With HSE06, we obtain for interstitial O near the interface of amorphous HfO2 on amorphous SiO2 (5.3 Å into the amorphous HfO2 from interface 1, bonded to 2 O at charge +2, bonded to 3 Hf at charge -2) (remark: one site in one model; the defect moves or rebonds away from this site; not converged with the cell's size; this method missed its lab check; includes rebonding) a mass-weighted atomic displacement on charge capture or emission, ΔQ (0/-2) of 14.5 amu^½ Å.
With HSE06, we obtain for Fe on Si's site in 4H-SiC (P63mc) (on the hexagonal site of Si, net spin 5 μB at charge -1 and 4 μB at charge -2) a mass-weighted structural difference ΔQ = (Σ m_i ΔR_i²)^½ between charge states -1 and -2 of 0.46 amu^½ Å and a peak atomic displacement for the -1/-2 charge-state pair of 0.05 Å.
Calculations on Mn on Zr's site in monoclinic ZrO2 (P21/c) (net spin 3 μB at charge 0 and 4 μB at charge -1) with DD-r2SCAN yield a mass-weighted structural difference ΔQ = (Σ m_i ΔR_i²)^½ between charge states 0 and -1 of 2.34 amu^½ Å and a peak atomic displacement for the 0/-1 charge-state pair of 0.25 Å.
Calculations on a Cu atom occupying a Si lattice site (CuSi) in zinc-blende Si0.5Ge0.5 (ordered compound, not a random alloy, M_tot(q = -1) = 0 μB, M_tot(q = -2) = 1 μB) with DD-r2SCAN (remark: the spin is unsure) yield a mass-weighted structural difference ΔQ = (Σ m_i ΔR_i²)^½ between charge states -1 and -2 of 1.61 amu^½ Å and a peak atomic displacement for the -1/-2 charge-state pair of 0.07 Å.